Simulation summary

formula  system  theory  minimum adsorbate–surface Ni–Si distance [angstrom]  shortest Ni-Ni bond length at the adsorbate/surface interface [angstrom]  minimum adsorbate–surface C–Ni distance [angstrom]  maximum C-C bond length within the adsorbate [angstrom]  longest Ni-C bond length in the adsorbate [angstrom]
Ni(CH2CHCH2)Cp adsorbed on Ni-terminated δ-Ni2Si(100) (axes b < a < c) precovered with 2.9 N(CH3)2 per nm²  lateral cell area: 1.05 nm²  rev-vdW-DF2  2.29  2.58  2.06  1.48  2.03